{"formula": "monoclinic In3Ga6As8Te", "sg": "#8", "case": "middle pair", "xc": "BEEF-vdW", "remark": "doubtful: it includes the strain energy of another functional's geometry", "pair interaction energy E_int (negative values indicate attraction) [eV]": 0.451}
{"formula": "orthorhombic Ti4Nb4Mo7Pb", "sg": "#71", "case": "close dopant pair", "xc": "r2SCAN", "remark": "doubtful", "pair interaction energy E_int (negative values indicate attraction) [eV]": -0.017}
{"formula": "monoclinic Ga6Al3As5TeSb3", "sg": "#8", "case": "close dopant pair", "xc": "PBEsol", "remark": "doubtful: the cells may differ in a second way, such as a distortion that only some of them made, so their differences needn't come from the stated change", "pair interaction energy E_int (negative values indicate attraction) [eV]": 0.183}
{"formula": "monoclinic La6Cu3Zn10In2Ga9", "sg": "#3", "case": "well-separated dopants", "xc": "PET-MAD-S 1.6 (machine-learned potential)", "pair interaction energy E_int (negative values indicate attraction) [eV]": 0.098}
{"formula": "Mg3Nb2O7F", "sg": "Cm", "case": "far pair", "xc": "PET-OMat-S+D3(BJ) (machine-learned potential)", "remark": "doubtful: the cells may differ in a second way, such as a distortion that only some of them made, so their differences needn't come from the stated change", "pair interaction energy E_int (negative values indicate attraction) [eV]": 1.831}
{"formula": "Mg2Cr2Fe4B7C", "sg": "Fmmm", "case": "close pair", "xc": "SevenNet-l3i5 (machine-learned potential)", "pair interaction energy E_int (negative values indicate attraction) [eV]": 0.344}
{"formula": "monoclinic Al16P10SiAs5", "sg": "#9", "case": "well-separated dopants", "xc": "PBEsol", "pair interaction energy E_int (negative values indicate attraction) [eV]": -0.055}
{"formula": "Fe8NiGa3", "sg": "P-1", "case": "middle pair", "xc": "HSE06", "remark": "doubtful: it includes the strain energy of another functional's geometry", "pair interaction energy E_int (negative values indicate attraction) [eV]": -0.675}
{"formula": "triclinic Sn2Si6C2Ge5P", "sg": "#1", "case": "close dopant pair", "xc": "HSE06", "remark": "doubtful: it includes the strain energy of another functional's geometry", "pair interaction energy E_int (negative values indicate attraction) [eV]": 0.159}
{"formula": "Al7GeC4O4", "sg": "R3m", "case": "middle pair", "xc": "TPSS", "remark": "doubtful: it includes the strain energy of another functional's geometry", "pair interaction energy E_int (negative values indicate attraction) [eV]": -1.113}
{"formula": "triclinic Cs6Na2Pb7Sb", "sg": "#1", "case": "close dopant pair", "xc": "PET-OMAD-S (machine-learned potential)", "pair interaction energy E_int (negative values indicate attraction) [eV]": 0.031}
{"formula": "monoclinic SnPd7Te8", "sg": "#8", "case": "well-separated dopants", "xc": "r2SCAN", "remark": "doubtful", "pair interaction energy E_int (negative values indicate attraction) [eV]": 0.085}